Relaxed structures from a DFT study of the reaction ZrCp(NMe2)3 → Zr(C5H5)(NMe2)2* + NMe2* (dissociative adsorption) on bare Ge(100), with buckled dimers (p(2×2))

They can include metastable forms and reference structures, such as a clean host or a free molecule. Learned potentials proposed many of the starting structures, and made any amorphous part.

A slab (C11Ge56H39N3Zr), relaxed in r2SCAN+rVV10 with the first 32 atoms held:
110
Lattice="11.3135 0 0 0 11.3135 0 0 0 27.5" pbc="T T F"
H 3.683 0.842 6.007
H 9.322 0.855 6
H 4.815 1.974 6.007
H 10.459 1.992 6
H 0.855 3.665 6
H 6.498 3.683 6.007
H 1.992 4.802 6
H 7.63 4.815 6.007
H 3.665 6.511 6
H 9.34 6.498 6.007
H 4.802 7.649 6
H 10.472 7.63 6.007
H 0.842 9.34 6.007
H 6.511 9.322 6
H 1.974 10.472 6.007
H 7.649 10.459 6
Ge 2.828 0 6.938
Ge 8.485 0 6.938
Ge 0 2.828 6.938
Ge 5.657 2.828 6.938
Ge 2.828 5.657 6.938
Ge 8.485 5.657 6.938
Ge 0 8.485 6.938
Ge 5.657 8.485 6.938
Ge 1.414 1.414 8.352
Ge 7.071 1.414 8.352
Ge 4.243 4.243 8.352
Ge 9.899 4.243 8.352
Ge 1.414 7.071 8.352
Ge 7.071 7.071 8.352
Ge 4.243 9.899 8.352
Ge 9.899 9.899 8.352
Ge 11.31 0.011 9.761
Ge 8.511 2.797 9.756
Ge 2.789 2.87 9.76
Ge 0.011 5.654 9.772
Ge 5.636 5.675 9.753
Ge 2.874 8.436 9.76
Ge 8.456 8.511 9.76
Ge 5.678 11.292 9.757
Ge 4.251 1.439 11.068
Ge 7.102 4.267 11.074
Ge 9.896 7.108 11.113
Ge 1.433 9.866 11.078
Ge 9.903 1.406 11.244
Ge 1.409 4.264 11.27
Ge 4.254 7.037 11.275
Ge 7.048 9.889 11.258
Ge 5.649 2.883 12.429
Ge 2.857 11.307 12.431
Ge 8.492 5.668 12.478
Ge 0.046 8.476 12.51
Ge 11.275 2.846 12.697
Ge 5.687 8.433 12.738
Ge 8.515 11.267 12.694
Ge 2.799 5.684 12.764
Ge 6.97 1.449 13.948
Ge 1.484 1.363 13.956
Ge 4.191 4.042 14.033
Ge 9.971 4.497 14.028
Ge 4.06 9.783 14.044
Ge 1.298 7.132 14.107
Ge 7.31 7.079 14.084
Ge 9.814 9.678 14.101
Ge 4.823 0.628 14.825
Ge 0.649 10.543 14.807
Ge 8.043 3.341 15.14
Ge 6.111 5.172 15.175
Ge 3.121 2.334 15.547
Ge 10.932 6.142 15.634
Ge 2.332 8.875 15.61
Ge 9.009 7.972 15.715
H 10.533 2.231 16.28
H 8.908 0.648 16.596
H 4.942 7.587 16.604
H 3.57 5.84 16.843
H 7.236 1.056 16.944
H 6.682 7.535 16.944
N 8.591 2.709 17.003
H 10.414 3.834 17.017
H 5.683 2.508 17.147
C 10.068 2.803 17.092
N 5.673 5.658 17.098
C 8.262 1.281 17.217
H 4.102 4.211 17.233
C 5.713 7.132 17.236
C 4.286 5.262 17.438
H 10.404 2.368 18.037
H 9.965 5.877 18.037
H 4.256 2.385 18.148
Zr 7.242 4.26 18.08
C 5.343 2.267 18.174
H 8.426 1.016 18.267
H 5.574 1.207 18.339
H 5.496 7.406 18.274
H 4.097 5.465 18.498
H 7.828 7.322 18.655
C 9.226 5.621 18.792
C 8.082 6.38 19.112
N 5.968 3.13 19.153
H 9.976 3.696 19.623
C 9.228 4.472 19.617
C 7.365 5.697 20.125
H 4.297 2.996 20.404
C 8.089 4.524 20.445
C 5.39 2.933 20.462
H 6.434 6.016 20.573
H 5.639 1.942 20.864
H 5.733 3.689 21.164
H 7.823 3.782 21.179

A slab (C11Ge56H39N3Zr), relaxed in r2SCAN+rVV10 with the first 32 atoms held:
110
Lattice="11.3135 0 0 0 11.3135 0 0 0 27.5" pbc="T T F"
H 3.683 0.842 6.007
H 9.322 0.855 6
H 4.815 1.974 6.007
H 10.459 1.992 6
H 0.855 3.665 6
H 6.498 3.683 6.007
H 1.992 4.802 6
H 7.63 4.815 6.007
H 3.665 6.511 6
H 9.34 6.498 6.007
H 4.802 7.649 6
H 10.472 7.63 6.007
H 0.842 9.34 6.007
H 6.511 9.322 6
H 1.974 10.472 6.007
H 7.649 10.459 6
Ge 2.828 0 6.938
Ge 8.485 0 6.938
Ge 0 2.828 6.938
Ge 5.657 2.828 6.938
Ge 2.828 5.657 6.938
Ge 8.485 5.657 6.938
Ge 0 8.485 6.938
Ge 5.657 8.485 6.938
Ge 1.414 1.414 8.352
Ge 7.071 1.414 8.352
Ge 4.243 4.243 8.352
Ge 9.899 4.243 8.352
Ge 1.414 7.071 8.352
Ge 7.071 7.071 8.352
Ge 4.243 9.899 8.352
Ge 9.899 9.899 8.352
Ge 0.001 0.008 9.765
Ge 8.51 2.8 9.753
Ge 2.786 2.872 9.758
Ge 0.011 5.653 9.773
Ge 5.632 5.678 9.755
Ge 2.876 8.436 9.76
Ge 8.455 8.51 9.758
Ge 5.676 11.292 9.756
Ge 4.248 1.443 11.063
Ge 7.103 4.273 11.07
Ge 9.898 7.111 11.11
Ge 1.441 9.861 11.086
Ge 9.905 1.41 11.236
Ge 1.411 4.266 11.273
Ge 4.245 7.034 11.282
Ge 7.044 9.882 11.253
Ge 2.862 0.002 12.439
Ge 5.643 2.892 12.417
Ge 8.49 5.674 12.475
Ge 0.053 8.467 12.513
Ge 11.274 2.849 12.695
Ge 5.682 8.429 12.739
Ge 8.51 11.272 12.671
Ge 2.789 5.686 12.783
Ge 6.952 1.438 13.915
Ge 1.486 1.373 13.962
Ge 4.194 4.04 14.038
Ge 9.966 4.499 14.021
Ge 1.269 7.114 14.143
Ge 7.304 7.076 14.088
Ge 9.825 9.699 14.068
Ge 4.053 9.767 14.055
Ge 4.815 0.616 14.821
Ge 0.651 10.551 14.806
Ge 8.051 3.311 15.1
Ge 6.126 5.151 15.188
Ge 3.126 2.332 15.555
Ge 2.319 8.869 15.62
Ge 10.878 6.138 15.677
Ge 8.999 8.019 15.682
H 10.512 1.939 16.304
H 8.762 0.578 16.49
H 5.206 7.599 16.555
H 10.497 3.647 16.77
N 8.615 2.651 16.932
H 3.618 5.977 16.911
H 7.149 1.1 16.954
C 10.093 2.664 17.012
H 5.45 2.728 17.129
N 5.701 5.614 17.13
H 6.865 7.413 17.143
C 8.206 1.247 17.157
H 4.015 4.288 17.19
C 5.838 7.081 17.286
C 4.289 5.305 17.459
H 5.388 1.194 17.978
H 10.408 2.377 18.021
C 5.3 2.277 18.131
Zr 7.279 4.176 18.05
H 8.836 6.938 18.115
H 8.42 0.962 18.192
H 5.489 7.375 18.281
H 4.265 2.499 18.409
H 10.363 4.809 18.452
H 4.121 5.457 18.531
C 8.643 6.137 18.82
C 9.45 4.994 18.995
N 6.261 2.782 19.085
C 7.553 6.039 19.718
H 6.758 6.758 19.836
C 8.857 4.18 19.992
H 6.243 1 20.18
C 6.177 2.083 20.345
H 9.23 3.228 20.341
C 7.691 4.841 20.447
H 5.221 2.277 20.848
H 6.987 2.371 21.011
H 7.008 4.493 21.205

A slab (C11Ge56H39N3Zr), relaxed in r2SCAN+rVV10 with the first 32 atoms held:
110
Lattice="11.3135 0 0 0 11.3135 0 0 0 27.5" pbc="T T F"
H 3.683 0.842 6.007
H 9.322 0.855 6
H 4.815 1.974 6.007
H 10.459 1.992 6
H 0.855 3.665 6
H 6.498 3.683 6.007
H 1.992 4.802 6
H 7.63 4.815 6.007
H 3.665 6.511 6
H 9.34 6.498 6.007
H 4.802 7.649 6
H 10.472 7.63 6.007
H 0.842 9.34 6.007
H 6.511 9.322 6
H 1.974 10.472 6.007
H 7.649 10.459 6
Ge 2.828 0 6.938
Ge 8.485 0 6.938
Ge 0 2.828 6.938
Ge 5.657 2.828 6.938
Ge 2.828 5.657 6.938
Ge 8.485 5.657 6.938
Ge 0 8.485 6.938
Ge 5.657 8.485 6.938
Ge 1.414 1.414 8.352
Ge 7.071 1.414 8.352
Ge 4.243 4.243 8.352
Ge 9.899 4.243 8.352
Ge 1.414 7.071 8.352
Ge 7.071 7.071 8.352
Ge 4.243 9.899 8.352
Ge 9.899 9.899 8.352
Ge 0.001 0.003 9.763
Ge 8.528 2.786 9.76
Ge 2.785 2.871 9.76
Ge 0.005 5.651 9.76
Ge 5.632 5.673 9.756
Ge 2.86 8.445 9.765
Ge 8.449 8.522 9.76
Ge 5.68 11.301 9.751
Ge 4.234 1.426 11.061
Ge 7.09 4.242 11.064
Ge 9.904 7.112 11.093
Ge 1.427 9.87 11.106
Ge 9.925 1.391 11.256
Ge 1.394 4.271 11.259
Ge 4.241 7.044 11.27
Ge 7.057 9.915 11.257
Ge 2.855 0.002 12.446
Ge 5.653 2.845 12.435
Ge 8.477 5.674 12.434
Ge 11.306 8.499 12.511
Ge 0.023 2.812 12.711
Ge 2.773 5.685 12.75
Ge 5.645 8.486 12.704
Ge 8.531 11.273 12.714
Ge 1.586 1.37 13.998
Ge 7.059 1.494 13.971
Ge 4.177 4.079 14.031
Ge 9.771 4.281 13.971
Ge 7.249 7.148 14.032
Ge 1.358 7.237 14.103
Ge 4.046 9.804 14.065
Ge 9.919 9.756 14.099
Ge 4.944 0.618 14.805
Ge 6.27 5.055 14.783
Ge 10.622 6.271 15.175
Ge 0.617 10.727 15.155
Ge 7.926 3.325 15.374
Ge 3.303 2.318 15.596
H 10.274 1.854 15.683
Ge 8.872 8.103 15.69
Ge 2.37 8.908 15.724
H 1.039 3.93 16.1
H 1.885 5.452 16.358
C 10.335 1.304 16.623
C 1.139 4.776 16.793
C 0.179 0.479 16.991
H 8.189 0.992 17.045
N 11.154 5.451 16.971
H 1.188 0.881 17.064
C 9.221 0.743 17.26
Zr 9.817 3.722 17.539
H 6.584 5.583 17.661
H 0.724 7.23 17.719
H 1.522 4.413 17.75
H 8.119 6.449 17.816
C 11.281 6.49 18.012
C 11.009 10.857 17.969
H 10.331 7.01 18.141
C 9.646 11.013 18.118
H 6.436 3.231 18.343
C 7.484 5.696 18.291
N 8.167 4.437 18.431
H 1.198 2.414 18.468
H 0.326 10.15 18.491
H 8.996 10.407 18.731
H 7.866 2.443 19.043
C 7.321 3.393 18.975
H 0.266 6.032 18.96
N 10.775 3.281 19.314
H 7.158 6.084 19.265
C 0.713 2.55 19.433
H 0.56 1.556 19.874
H 6.987 3.646 19.99
H 1.412 3.097 20.082
C 10.237 3.508 20.645
H 9.341 4.124 20.603
H 9.992 2.559 21.146
H 10.978 4.018 21.275

A slab (C11Ge56H39N3Zr), relaxed in r2SCAN+rVV10 with the first 32 atoms held:
110
Lattice="11.3135 0 0 0 11.3135 0 0 0 27.5" pbc="T T F"
H 3.683 0.842 6.007
H 9.322 0.855 6
H 4.815 1.974 6.007
H 10.459 1.992 6
H 0.855 3.665 6
H 6.498 3.683 6.007
H 1.992 4.802 6
H 7.63 4.815 6.007
H 3.665 6.511 6
H 9.34 6.498 6.007
H 4.802 7.648 6
H 10.472 7.63 6.007
H 0.842 9.34 6.007
H 6.511 9.322 6
H 1.974 10.472 6.007
H 7.648 10.459 6
Ge 2.828 0 6.938
Ge 8.485 0 6.938
Ge 0 2.828 6.938
Ge 5.657 2.828 6.938
Ge 2.828 5.657 6.938
Ge 8.485 5.657 6.938
Ge 0 8.485 6.938
Ge 5.657 8.485 6.938
Ge 1.414 1.414 8.352
Ge 7.071 1.414 8.352
Ge 4.243 4.243 8.352
Ge 9.899 4.243 8.352
Ge 1.414 7.071 8.352
Ge 7.071 7.071 8.352
Ge 4.243 9.899 8.352
Ge 9.899 9.899 8.352
Ge 11.306 0.013 9.756
Ge 8.526 2.79 9.76
Ge 2.774 2.881 9.758
Ge 0.007 5.644 9.762
Ge 5.65 5.662 9.762
Ge 2.876 8.443 9.756
Ge 8.45 8.517 9.758
Ge 5.661 11.306 9.758
Ge 4.206 1.439 11.07
Ge 7.099 4.229 11.092
Ge 9.874 7.076 11.092
Ge 1.432 9.876 11.069
Ge 7.056 9.915 11.243
Ge 9.93 1.409 11.256
Ge 1.388 4.266 11.276
Ge 4.259 7.042 11.26
Ge 0.038 8.453 12.436
Ge 2.815 0.005 12.458
Ge 5.645 2.825 12.451
Ge 8.515 5.618 12.498
Ge 11.302 2.838 12.747
Ge 2.82 5.668 12.735
Ge 5.668 8.479 12.7
Ge 8.494 11.311 12.684
Ge 7.095 1.543 14.022
Ge 7.207 7.078 14.048
Ge 9.926 9.764 13.967
Ge 4.11 9.875 14.023
Ge 1.569 1.455 14.073
Ge 4.211 4.091 14.054
Ge 9.771 4.244 14.109
Ge 1.41 7.223 14.051
Ge 4.968 0.688 14.833
Ge 6.356 4.936 14.841
Ge 0.718 10.618 14.846
Ge 10.75 6.259 15.178
Ge 9.015 8.02 15.448
Ge 8.024 3.223 15.625
Ge 2.419 8.935 15.599
Ge 3.285 2.385 15.669
H 9.393 0.293 16.522
H 8.228 10.307 16.794
H 1.519 4.965 16.886
N 11.048 6.097 17.133
H 1.77 6.711 17.091
H 10.767 3.987 17.23
C 8.976 10.93 17.284
H 9.289 4.936 17.4
C 1.164 5.865 17.409
H 6.709 8.411 17.497
C 10.348 4.911 17.65
H 0.075 0.434 17.861
H 7.467 5.886 17.927
N 10.023 10.135 17.909
H 8.468 0.256 18.023
H 1.315 8.711 18.232
Zr 9.825 8.086 18.29
C 7.262 8.06 18.355
H 1.307 5.707 18.482
C 7.672 6.722 18.58
C 10.923 11.058 18.584
H 10.455 4.865 18.741
H 0.403 10.544 19.113
H 10.377 0.368 19.309
H 2.094 7.557 19.316
C 1.329 8.34 19.264
C 7.703 8.84 19.441
H 7.562 9.903 19.559
N 0.026 7.861 19.691
C 8.356 6.674 19.813
H 1.675 9.167 19.902
H 8.789 5.795 20.264
C 8.391 7.99 20.339
C 0.141 7.315 21.025
H 0.908 6.528 21.061
H 8.847 8.297 21.267
H 10.518 6.881 21.367
H 0.447 8.086 21.749

A slab (C11Ge56H39N3Zr), relaxed in r2SCAN+rVV10 with the first 32 atoms held:
110
Lattice="11.3135 0 0 0 11.3135 0 0 0 27.5" pbc="T T F"
H 3.683 0.842 6.007
H 9.322 0.855 6
H 4.815 1.974 6.007
H 10.459 1.992 6
H 0.855 3.665 6
H 6.498 3.683 6.007
H 1.992 4.802 6
H 7.63 4.815 6.007
H 3.665 6.511 6
H 9.34 6.498 6.007
H 4.802 7.649 6
H 10.472 7.63 6.007
H 0.842 9.34 6.007
H 6.511 9.322 6
H 1.974 10.472 6.007
H 7.649 10.459 6
Ge 2.828 0 6.938
Ge 8.485 0 6.938
Ge 0 2.828 6.938
Ge 5.657 2.828 6.938
Ge 2.828 5.657 6.938
Ge 8.485 5.657 6.938
Ge 0 8.485 6.938
Ge 5.657 8.485 6.938
Ge 1.414 1.414 8.352
Ge 7.071 1.414 8.352
Ge 4.243 4.243 8.352
Ge 9.899 4.243 8.352
Ge 1.414 7.071 8.352
Ge 7.071 7.071 8.352
Ge 4.243 9.899 8.352
Ge 9.899 9.899 8.352
Ge 11.31 0.014 9.759
Ge 8.53 2.786 9.762
Ge 2.775 2.879 9.756
Ge 0.004 5.649 9.768
Ge 5.643 5.671 9.754
Ge 2.867 8.445 9.764
Ge 8.45 8.513 9.757
Ge 5.671 11.302 9.755
Ge 4.218 1.44 11.059
Ge 7.109 4.253 11.071
Ge 9.885 7.098 11.106
Ge 1.425 9.88 11.087
Ge 7.057 9.903 11.242
Ge 9.934 1.401 11.264
Ge 1.388 4.263 11.272
Ge 4.249 7.034 11.261
Ge 5.655 2.856 12.413
Ge 2.843 0.002 12.453
Ge 8.52 5.621 12.491
Ge 0.03 8.474 12.486
Ge 2.792 5.675 12.741
Ge 5.669 8.457 12.693
Ge 8.524 11.271 12.684
Ge 0.007 2.827 12.751
Ge 7.059 1.498 13.921
Ge 4.18 4.065 14.033
Ge 7.25 7.108 14.048
Ge 4.083 9.815 14.016
Ge 1.584 1.415 14.061
Ge 9.837 4.307 14.095
Ge 1.352 7.191 14.082
Ge 9.87 9.716 14.074
Ge 4.966 0.621 14.79
Ge 6.274 5.015 14.799
Ge 0.703 10.585 14.848
Ge 10.697 6.288 15.321
Ge 7.972 3.274 15.381
Ge 2.398 8.892 15.631
Ge 3.322 2.33 15.662
Ge 8.877 8.071 15.707
H 1.137 4.181 16.195
H 2.109 5.586 16.671
H 5.907 11.098 16.725
H 7.658 0.024 16.83
H 0.186 1.629 16.777
C 1.231 4.973 16.944
N 0.001 5.739 17.022
H 10.707 3.059 17.432
H 10.6 10.683 17.375
C 6.751 11.233 17.441
C 10.971 2.02 17.662
H 7.352 5.498 17.744
H 0.927 7.501 17.824
H 1.45 4.496 17.908
N 9.792 1.227 17.951
Zr 8.083 2.347 18.019
C 0.107 6.791 18.024
H 6.827 10.289 17.998
H 10.486 7.355 18.083
C 10.126 11.169 18.246
N 6.53 1.061 18.298
H 4.447 0.809 18.385
H 0.37 2.023 18.499
C 7.581 4.801 18.537
H 9.238 10.59 18.503
H 9.799 4.883 18.576
C 8.884 4.5 19.01
H 0.296 6.344 19.009
C 5.31 0.908 19.058
H 10.84 11.1 19.078
H 5.581 4.061 19.168
C 6.653 4.064 19.305
H 5.346 0.007 19.684
H 5.141 1.771 19.699
C 8.761 3.573 20.068
C 7.38 3.295 20.243
H 9.572 3.142 20.636
H 6.962 2.615 20.971

A slab (C11Ge56H39N3Zr), relaxed in r2SCAN+rVV10 with the first 32 atoms held:
110
Lattice="11.3135 0 0 0 11.3135 0 0 0 27.5" pbc="T T F"
H 3.683 0.842 6.007
H 9.322 0.855 6
H 4.815 1.974 6.007
H 10.459 1.992 6
H 0.855 3.665 6
H 6.498 3.683 6.007
H 1.992 4.802 6
H 7.63 4.815 6.007
H 3.665 6.511 6
H 9.34 6.498 6.007
H 4.802 7.649 6
H 10.472 7.63 6.007
H 0.842 9.34 6.007
H 6.511 9.322 6
H 1.974 10.472 6.007
H 7.649 10.459 6
Ge 2.828 0 6.938
Ge 8.485 0 6.938
Ge 0 2.828 6.938
Ge 5.657 2.828 6.938
Ge 2.828 5.657 6.938
Ge 8.485 5.657 6.938
Ge 0 8.485 6.938
Ge 5.657 8.485 6.938
Ge 1.414 1.414 8.352
Ge 7.071 1.414 8.352
Ge 4.243 4.243 8.352
Ge 9.899 4.243 8.352
Ge 1.414 7.071 8.352
Ge 7.071 7.071 8.352
Ge 4.243 9.899 8.352
Ge 9.899 9.899 8.352
Ge 11.302 0.01 9.754
Ge 8.525 2.789 9.763
Ge 2.78 2.878 9.759
Ge 0.013 5.642 9.762
Ge 5.642 5.668 9.754
Ge 2.871 8.445 9.763
Ge 8.452 8.519 9.759
Ge 5.665 11.305 9.762
Ge 4.212 1.438 11.076
Ge 7.082 4.231 11.077
Ge 9.884 7.082 11.087
Ge 1.411 9.867 11.075
Ge 9.932 1.402 11.259
Ge 1.4 4.267 11.277
Ge 4.26 7.041 11.264
Ge 7.059 9.912 11.252
Ge 2.804 11.312 12.441
Ge 5.657 2.827 12.46
Ge 8.502 5.624 12.455
Ge 0.045 8.43 12.466
Ge 11.309 2.836 12.736
Ge 2.826 5.671 12.746
Ge 5.662 8.482 12.708
Ge 8.497 11.309 12.7
Ge 7.106 1.563 14.03
Ge 9.75 4.253 14.043
Ge 7.224 7.063 14.034
Ge 9.949 9.77 13.997
Ge 4.073 9.88 14.003
Ge 1.586 1.459 14.064
Ge 4.22 4.087 14.069
Ge 1.407 7.194 14.095
Ge 4.969 0.685 14.821
Ge 6.372 4.923 14.856
Ge 0.757 10.619 14.851
Ge 10.782 6.135 15.237
Ge 9.064 7.965 15.442
H 6.802 10.023 15.498
Ge 8.074 3.247 15.637
Ge 2.434 8.911 15.65
Ge 3.299 2.37 15.686
H 11.152 3.526 16.547
C 6.602 9.969 16.556
H 9.563 0.435 16.839
H 5.653 7.96 16.761
H 1.431 4.232 16.906
N 11.083 5.578 17.002
H 11.281 0.22 17.211
C 0.358 4.263 17.165
C 6.016 8.863 17.232
H 7.394 0.591 17.325
C 6.928 10.948 17.519
C 10.262 0.196 17.641
H 7.678 6.401 17.605
H 0.048 7.553 17.648
H 1.526 6.58 17.691
C 0.434 6.551 17.846
Zr 8.429 8.909 17.99
H 0.269 3.944 18.212
N 9.988 10.217 18.223
H 10.226 1.004 18.388
H 8.72 5.345 18.522
C 8.002 6.167 18.633
C 5.988 9.159 18.609
H 0.691 9.808 18.699
C 6.582 10.434 18.793
H 0.252 6.32 18.905
H 7.12 5.814 19.188
C 11.02 9.857 19.185
N 8.608 7.331 19.258
H 5.602 8.519 19.389
H 10.825 8.875 19.625
H 6.709 10.946 19.735
H 11.082 10.593 19.999
C 8.915 7.12 20.649
H 9.669 6.33 20.775
H 9.305 8.033 21.104
H 8.024 6.813 21.217

A slab (C11Ge56H39N3Zr), relaxed in r2SCAN+rVV10 with the first 32 atoms held:
110
Lattice="11.3135 0 0 0 11.3135 0 0 0 27.5" pbc="T T F"
H 3.683 0.842 6.007
H 9.322 0.855 6
H 4.815 1.974 6.007
H 10.459 1.992 6
H 0.855 3.665 6
H 6.498 3.683 6.007
H 1.992 4.802 6
H 7.63 4.815 6.007
H 3.665 6.511 6
H 9.34 6.498 6.007
H 4.802 7.649 6
H 10.472 7.63 6.007
H 0.842 9.34 6.007
H 6.511 9.322 6
H 1.974 10.472 6.007
H 7.649 10.459 6
Ge 2.828 0 6.938
Ge 8.485 0 6.938
Ge 0 2.828 6.938
Ge 5.657 2.828 6.938
Ge 2.828 5.657 6.938
Ge 8.485 5.657 6.938
Ge 0 8.485 6.938
Ge 5.657 8.485 6.938
Ge 1.414 1.414 8.352
Ge 7.071 1.414 8.352
Ge 4.243 4.243 8.352
Ge 9.899 4.243 8.352
Ge 1.414 7.071 8.352
Ge 7.071 7.071 8.352
Ge 4.243 9.899 8.352
Ge 9.899 9.899 8.352
Ge 11.301 0.013 9.754
Ge 8.526 2.789 9.763
Ge 2.782 2.879 9.76
Ge 0.012 5.643 9.761
Ge 5.643 5.662 9.758
Ge 2.87 8.444 9.762
Ge 8.452 8.522 9.756
Ge 5.664 11.306 9.762
Ge 4.209 1.436 11.079
Ge 7.079 4.219 11.085
Ge 9.876 7.08 11.083
Ge 1.405 9.865 11.073
Ge 7.064 9.916 11.249
Ge 9.936 1.407 11.26
Ge 1.402 4.27 11.275
Ge 4.259 7.039 11.262
Ge 2.8 11.306 12.439
Ge 5.658 2.807 12.479
Ge 8.492 5.63 12.456
Ge 0.035 8.43 12.462
Ge 11.311 2.848 12.737
Ge 2.825 5.67 12.749
Ge 5.668 8.479 12.695
Ge 8.508 11.308 12.699
Ge 9.758 4.28 14.041
Ge 7.211 7.071 14.04
Ge 9.944 9.769 14.001
Ge 4.1 9.884 13.982
Ge 1.592 1.472 14.063
Ge 7.148 1.554 14.058
Ge 4.226 4.089 14.071
Ge 1.401 7.203 14.088
Ge 5.013 0.675 14.809
Ge 0.761 10.631 14.829
Ge 6.379 4.922 14.857
Ge 10.762 6.178 15.245
Ge 9.013 8.004 15.472
Ge 8.101 3.258 15.639
Ge 2.441 8.93 15.611
Ge 3.328 2.352 15.672
H 11.273 3.553 16.461
H 1.542 4.341 16.655
H 5.207 10.791 16.795
C 0.507 4.302 17.039
N 11.144 5.585 16.991
H 5.378 9.096 17.235
H 9.641 10.717 17.164
H 6.858 1.109 17.513
H 1.585 6.702 17.498
H 0.027 10.374 17.509
H 8.452 5.626 17.564
H 5.969 6.695 17.61
C 5.55 10.11 17.604
C 0.536 6.557 17.806
H 0.035 7.528 17.762
N 6.931 10.357 17.92
C 10.371 10.597 17.986
H 0.562 3.951 18.077
Zr 8.277 8.806 18.07
C 7.112 0.421 18.333
C 8.045 6.282 18.319
C 6.74 6.839 18.356
H 10.448 0.259 18.483
H 4.88 10.301 18.455
H 8.143 0.62 18.625
H 0.549 6.227 18.854
N 9.969 9.542 18.899
H 6.461 0.671 19.183
C 8.733 6.722 19.468
C 6.626 7.626 19.523
H 0.587 9.082 19.594
H 9.756 6.483 19.711
H 5.758 8.188 19.83
C 10.908 9.357 19.976
C 7.869 7.567 20.205
H 10.568 8.568 20.645
H 11.026 10.279 20.56
H 8.104 8.073 21.13

A slab (C11Ge56H39N3Zr), relaxed in r2SCAN+rVV10 with the first 32 atoms held:
110
Lattice="11.3135 0 0 0 11.3135 0 0 0 27.5" pbc="T T F"
H 3.683 0.842 6.007
H 9.322 0.855 6
H 4.815 1.974 6.007
H 10.459 1.992 6
H 0.855 3.665 6
H 6.498 3.683 6.007
H 1.992 4.802 6
H 7.63 4.815 6.007
H 3.665 6.511 6
H 9.34 6.498 6.007
H 4.802 7.648 6
H 10.472 7.63 6.007
H 0.842 9.34 6.007
H 6.511 9.322 6
H 1.974 10.472 6.007
H 7.648 10.459 6
Ge 2.828 0 6.938
Ge 8.485 0 6.938
Ge 0 2.828 6.938
Ge 5.657 2.828 6.938
Ge 2.828 5.657 6.938
Ge 8.485 5.657 6.938
Ge 0 8.485 6.938
Ge 5.657 8.485 6.938
Ge 1.414 1.414 8.352
Ge 7.071 1.414 8.352
Ge 4.243 4.243 8.352
Ge 9.899 4.243 8.352
Ge 1.414 7.071 8.352
Ge 7.071 7.071 8.352
Ge 4.243 9.899 8.352
Ge 9.899 9.899 8.352
Ge 11.305 0.009 9.757
Ge 8.524 2.788 9.761
Ge 2.789 2.87 9.755
Ge 0.006 5.643 9.757
Ge 5.645 5.672 9.763
Ge 2.866 8.449 9.764
Ge 8.445 8.522 9.756
Ge 5.67 11.306 9.755
Ge 4.215 1.424 11.077
Ge 7.092 4.232 11.084
Ge 9.882 7.093 11.082
Ge 1.424 9.885 11.087
Ge 7.057 9.919 11.248
Ge 9.919 1.391 11.256
Ge 1.393 4.256 11.253
Ge 4.26 7.057 11.268
Ge 5.655 2.829 12.445
Ge 8.519 5.624 12.469
Ge 0.029 8.457 12.457
Ge 2.847 11.289 12.465
Ge 0.02 2.8 12.715
Ge 2.805 5.669 12.712
Ge 5.666 8.502 12.716
Ge 8.519 11.276 12.714
Ge 7.035 1.504 13.979
Ge 4.168 4.066 14.019
Ge 9.921 4.349 14.029
Ge 7.281 7.149 14.023
Ge 1.396 7.205 14.046
Ge 4.103 9.901 14.045
Ge 1.586 1.413 14.051
Ge 9.899 9.695 14.051
Ge 6.265 5.07 14.711
Ge 0.737 10.569 14.816
Ge 5.029 0.615 15.154
Ge 8.022 3.407 15.272
Ge 10.787 6.309 15.293
Ge 2.412 8.885 15.609
Ge 3.256 2.391 15.661
Ge 8.958 8.026 15.688
H 8.887 0.675 16.08
H 7.357 10.398 16.077
H 1.965 5.234 16.334
H 6.002 9.365 16.521
H 0.885 3.871 16.688
C 6.592 10.235 16.836
H 10.408 1.047 16.865
N 5.728 0.11 16.972
C 9.439 0.554 17.028
C 1.174 4.891 17.007
N 0.066 5.819 17.003
H 9.593 10.789 17.166
Zr 7.058 1.971 17.361
H 4.812 4.256 17.354
H 4.172 10.132 17.605
H 9.946 4.402 17.717
H 7.32 5.141 17.813
H 7.084 9.999 17.784
H 3.859 0.537 17.866
C 10.353 5.407 17.938
H 9.526 6.122 17.929
C 4.631 11.083 17.896
H 1.601 4.807 18.015
N 8.722 1.15 18.145
C 5.516 3.855 18.071
C 6.837 4.31 18.303
C 5.268 2.768 18.936
H 5.012 10.988 18.919
H 4.34 2.225 19.001
H 10.766 5.381 18.955
H 10.416 1.601 19.308
C 7.404 3.497 19.309
C 9.476 1.036 19.37
H 9.736 11.302 19.566
C 6.436 2.538 19.701
H 8.408 3.588 19.694
H 8.902 1.407 20.217
H 6.562 1.771 20.451
